According to G₀W₀@r²SCAN (with r²SCAN's spin-orbit coupling added), monoclinic In4Te7Se3 (space group Pm, #6) has a theoretical least direct gap by G0W0 with spin-orbit coupling of 1.42 eV and a theoretical excess of the least direct gap over the band gap by G0W0 with spin-orbit coupling of 0.25 eV.
At the r²SCAN+rVV10 level, tetragonal HgGaAlSiAs4 (space group P-42_1m, #113) shows a volume of 23.1 Å³/atom.